Crystal; Symmetry; Case; Method; Remark; Result
C40 tantalum digermanide; P6_422; -; mBEEF; -; density of states within about 0.4 eV of the Fermi level 0.322 states/eV per atom
monoclinic WInO4; P2_1/c; -; DFT-PBEsol; -; volume 12.1 Å³ per atom
rhombohedral Sc2ZnAl3; R-3m; Hf substituting for Sc (HfSc), sublattice concentration 1/8; BEEF-vdW; -; substitution energy 0.21 eV
orthorhombic Ca2MgCu3Sn4; C222; Ni substituting for Cu (NiCu) (8-fold site), sublattice concentration 1/9; HISS; -; density of states within about 0.4 eV of the Fermi level 0.312 states/eV per atom
orthorhombic HfTi2AlN; Cmcm; (110) face, thickness t = 11.9 Å; SG4; doubtful: it includes the strain energy of another functional's geometry; surface energy 2.58 J/m²
monoclinic CdZn3S3Se; Cm; (010) face, thickness t = 9.8 Å; MS-PBEl; doubtful: it includes the strain energy of another functional's geometry; surface energy 0.28 J/m²
hexagonal hafnium ditelluride (HfTe2); P6_3mc; neutral native Te interstitial (Te_i), 24-site supercell; rVV10; -; density of states within about 0.4 eV of the Fermi level 0.406 states/eV per atom
orthorhombic HgZn4STe4; Imm2; (100) face, thickness t = 6.4 Å; DFT-r2SCAN; -; ionization energy 5.59 eV
tetragonal CaScPt2Al; I-4m2; (100) face, thickness t = 12.5 Å; DFT-r2SCAN; -; density of states within about 0.2 eV of the Fermi level 0.533 states/eV per atom
monoclinic ordered Ba0.2Ca0.8Te; C2/m; (110) face, thickness t = 8.6 Å; DFT-HSE06; -; "mean distance to the nearest neighbour 3.009 Å; distance between the film's outermost nuclei 8.095 Å; shortest distance between two atoms 2.848 Å"
tetragonal Ca2LaIn9; P4/mmm; Hg substituting for In (HgIn) (site 4 of 4), sublattice concentration 1/18; DFT-r2SCAN; -; substitution energy 0.13 eV
monoclinic K2PbZrTe4; P2/m; -; DFT-HSE06; -; "calculated widest gap near the Fermi level 0.752 eV; calculated gap between filled and empty levels 0.752 eV"